First-principles data

ZnHgSTe (P3m1), (11-20) surface, 4.3 Å film by PBE+D3 -> EA 3.29 eV
Mo3SSe3Te2, neutral Se vacancy (site 2 of 3) in a sheet, 27-atom cell by PBEsol (remark: doubtful) -> ionisation energy 5.25 eV
4H-SnS2 (P63mc), sheet, 4 layers by HSEsol (remark: doubtful) -> EA 5.25 eV; vs experimental value: SnS2 (P-3m1): electron affinity = 4.2 eV
Ca2ZnN2 (I4/mmm), neutral Ca interstitial, 25-atom cell, from the pure elements by SCAN (remark: doubtful: it includes the strain energy of another functional's geometry) -> energy of formation 2.80 eV
rock-salt PbTe (Fm-3m), neutral Pb vacancy, 32-atom cell by revPBE (remark: doubtful) -> total spin magnetic moment of the cell 0.286 Bohr magnetons, largest atomic spin magnetic moment 0.019 Bohr magnetons
WC-type NbN (P-6m2), neutral N interstitial, 54-atom cell by PBE -> maximum change in position of a host atom 0.634 Å
orthorhombic Cu₂GeSe₃ (010) surface, d_slab = 5.9 Å by PBE -> γ_surf 0.25 J/m²
orthorhombic RuTe₂ by PBEsol -> calculated direct band gap 1.023 eV